{"formula": "aluminum tantalate (AlTaO4)", "sg": "C2/m", "case": "(1 0 0) surface, 11.6 Å film", "xc": "GGA-PBEsol", "surface energy [J/m²]": 1.54}
{"formula": "(0 0 1) rock salt zinc oxide surface", "case": "12.8 Å film", "xc": "GGA-PBE", "remark": "doubtful: it includes the strain energy of another functional's geometry", "surface energy [J/m²]": 0.49}
{"formula": "(1 0 0) Co2NiSi6 surface", "sg": "Immm", "case": "7.6 Å film", "xc": "GGA-PBE", "surface energy [J/m²]": 1.58}
{"formula": "(1 1 0) anatase-type tin dioxide surface", "sg": "I41/amd", "case": "5.7 Å film", "xc": "CHGNet 0.3.0 (machine-learned potential)", "surface energy [J/m²]": 0.94}
{"formula": "(10-10) NiAs-type SnCu surface", "case": "7.1 Å film", "xc": "PET-OMAD-S (machine-learned potential)", "surface energy [J/m²]": 0.88}
{"formula": "(11-20) rhombohedral germanium selenide surface", "sg": "R3m", "case": "15.7 Å film", "xc": "SevenNet-0 (machine-learned potential)", "surface energy [J/m²]": 0.22}
{"formula": "manganese bismuth (MnBi)", "sg": "P63/mmc", "case": "(11-20) surface, 4.2 Å film", "xc": "PET-OMat-S (machine-learned potential)", "surface energy [J/m²]": 0.58}
{"formula": "(0 1 0) La3LuO6 surface", "sg": "Cm", "case": "7.7 Å film", "xc": "r2SCAN meta-GGA", "surface energy [J/m²]": 1.04}
{"formula": "(0001) layered hexagonal aluminum nitride surface", "case": "6.3 Å film", "xc": "GGA-PBEsol", "surface energy [J/m²]": 1.02}
{"formula": "(1 1 0) NaCl-type scandium phosphide surface", "case": "9.3 Å film", "xc": "PET-OMat-S (machine-learned potential)", "surface energy [J/m²]": 1.54}
{"formula": "ScInO3", "sg": "R3c", "case": "(11-20) surface, 10.8 Å film", "xc": "SevenNet-l3i5 (machine-learned potential)", "surface energy [J/m²]": 1.25}
{"formula": "gold (Au)", "case": "(1 1 0) surface, 7.2 Å film", "xc": "EAM (force field)", "surface energy [J/m²]": 0.98, "expt.": "Au (Fm-3m): mean surface energy 1.37 J/m² (measurement temperature uncertain)"}
{"formula": "TlSbPBr", "sg": "R3m", "case": "(11-20) surface, 4.0 Å film", "xc": "GGA-PBEsol", "surface energy [J/m²]": 0.29}
{"formula": "(1 0 0) Sr4As2O surface", "sg": "I4/mmm", "case": "12.2 Å film", "xc": "PBE+D4", "remark": "doubtful: it includes the strain energy of another functional's geometry", "surface energy [J/m²]": 0.82}
{"formula": "(11-20) ordered Sc0.75Al0.25N surface", "sg": "R-3m", "case": "4.6 Å film", "xc": "MACE-MPA-0 (machine-learned potential)", "surface energy [J/m²]": 2.62}
{"formula": "(11-20) HgSiN2 surface", "sg": "P3m1", "case": "9.4 Å film", "xc": "r2SCAN meta-GGA", "remark": "doubtful: it includes the strain energy of another functional's geometry", "surface energy [J/m²]": -0.96}
{"formula": "ilmenite-type LiTaO3", "sg": "R-3", "case": "(11-20) surface, 5.3 Å film", "xc": "PET-OMat-S (machine-learned potential)", "surface energy [J/m²]": 0.55}
{"formula": "(11-20) InAlPSb surface", "sg": "R3m", "case": "8.6 Å film", "xc": "SevenNet-l3i5 (machine-learned potential)", "surface energy [J/m²]": 0.54}
{"formula": "(1 0 0) LiLaTiO4 surface", "sg": "P4/nmm", "case": "5.6 Å film", "xc": "GGA-PBE", "surface energy [J/m²]": 0.90}
{"formula": "Be3Mn", "sg": "Pm-3m", "case": "(111) surface, 5.6 Å film", "xc": "MACE-MPA-0 (machine-learned potential)", "surface energy [J/m²]": 2.22}
{"formula": "(11-20) ordered Mg0.5Zn0.5Se surface", "sg": "R3m", "case": "12.4 Å film", "xc": "DFT-LDA", "remark": "doubtful: it includes the strain energy of another functional's geometry", "surface energy [J/m²]": 0.51}
{"formula": "RuIr", "sg": "R-3m", "case": "(11-20) surface, 4.1 Å film", "xc": "PET-OMAD-S (machine-learned potential)", "surface energy [J/m²]": 3.25}
{"formula": "(0 1 0) TiTaSi4 surface", "sg": "Amm2", "case": "7.1 Å film", "xc": "GGA-PBEsol", "remark": "doubtful: it includes the strain energy of another functional's geometry", "surface energy [J/m²]": 2.01}
{"formula": "(0001) ordered W0.75Mo0.25 surface", "sg": "R-3m", "case": "5.5 Å film", "xc": "EAM (force field)", "surface energy [J/m²]": 3.17}